Calculated properties

cubic SnY3C (Pm-3m, no. 221) by PBEsol+SOC -> phonon energy below which half of the resistivity at 77 K lies 15 meV